compound  space group  case  functional  volume per atom [Å³ per atom]
tetragonal AgHg₂GaTe₄  I4̄2m, #121  biaxially strained by +2.4% in the (001) plane  DFT (PBEsol)  32.5